First-principles data

Within DFT (PBE), orthorhombic antimony (Sb) in Cmmm, orthorhombic is found to have an electronic density of states near the Fermi level (within about 0.4 eV) of 0.526 states/eV per atom.
Within DFT (PBE), orthorhombic CoMn2Ni in Pmmm, orthorhombic is found to have an electronic density of states near the Fermi level (within about 0.4 eV) of 1.283 states/eV per atom, a largest single-site spin moment (m_max) of 2.464 Bohr magnetons and an electron spin polarization in an energy window around EF of -1.17 %.
cubic AuNi2Sn in Fm-3m, cubic was studied in DFT (PBEsol), where its electronic density of states near the Fermi level (within about 0.4 eV) equals 0.583 states/eV per atom.
Within DFT (PBE), Au2AgIn3Sn6 in Cm is found to have an electronic density of states near the Fermi level (within about 0.4 eV) of 0.444 states/eV per atom.
monoclinic Ge2HfSi2Ti2Zr in Pm, monoclinic (under biaxial strain of -3% in the (100) plane) was studied in SCAN, where its electronic density of states near the Fermi level (within about 0.4 eV) equals 0.360 states/eV per atom.
Within PBE+D3(BJ), monoclinic ReSe4Ti in P2_1/m, monoclinic is found to have an electronic density of states near the Fermi level (within about 0.4 eV) of 0.404 states/eV per atom.
monoclinic ordered Ta0.5Nb0.5N in P2/m, monoclinic (at 6 GPa) was studied in LAK, where its electronic density of states near the Fermi level (within about 0.4 eV) equals 0.367 states/eV per atom.
Within AM05, Si3C2Ge in Cm (+1.5% biaxial strain in the (001) plane) is found to have an electronic density of states near the Fermi level (within about 0.4 eV) of 0.122 states/eV per atom.
Within DFT (LDA), tetragonal vanadium dioxide (VO2) in I4/m, tetragonal (at 10 GPa) (remark: doubtful: the average over energy may be far from the value at the Fermi level itself, and can even change the other way) is found to have an electronic density of states near the Fermi level (within about 0.4 eV) of 0.474 states/eV per atom and an electron spin polarization in an energy window around EF of 71.16 %.
Within r²SCAN+SOC, orthorhombic Ag5Ir5NaY in Cmm2, orthorhombic (at 9 GPa) is found to have an electronic density of states near the Fermi level (within about 0.4 eV) of 0.568 states/eV per atom.
Within DFT (r2SCAN), tetragonal Al2FeLa3O9 in P4/mmm, tetragonal is found to have an electronic density of states near the Fermi level (within about 0.4 eV) of 0.090 states/eV per atom and an electron spin polarization in an energy window around EF of -33.61 %.
orthorhombic Hf3O8W in Pmmm, orthorhombic (under biaxial strain of +1% in the (001) plane) was studied in DFT (PBEsol) (remark: doubtful: the average over energy may be far from the value at the Fermi level itself, and can even change the other way), where its electronic density of states near the Fermi level (within about 0.4 eV) equals 0.402 states/eV per atom.
Within DFT (PBE), monoclinic Hg5MnSe2Te4 in Cm, monoclinic is found to have an electronic density of states near the Fermi level (within about 0.4 eV) of 0.061 states/eV per atom, an electron spin polarization in an energy window around EF of 23.10 % and a largest single-site spin moment (m_max) of 4.176 Bohr magnetons.
Within DFT (PBEsol), hexagonal CaMg14Nb in P-6m2, hexagonal (under biaxial strain of +0.8% in the (0001) plane) is found to have an electronic density of states near the Fermi level (within about 0.4 eV) of 0.615 states/eV per atom, an E_strained − E_unstrained of 0.828 meV/atom and a mean in-plane normal stress in the tension-positive convention of 0.727 GPa.
Within DFT (LDA), trigonal CHf3N2 in P-3m1, trigonal is found to have an electronic density of states near the Fermi level (within about 0.4 eV) of 0.248 states/eV per atom.
Within DFT (PBEsol), Sr2CuTl2O6 in Cmce (-0.8% uniaxial strain along [010]) is found to have an electronic density of states near the Fermi level (within about 0.4 eV) of 0.140 states/eV per atom, an E_strained − E_unstrained of 0.323 meV/atom and a uniaxial stress (tension positive) of -0.768 GPa.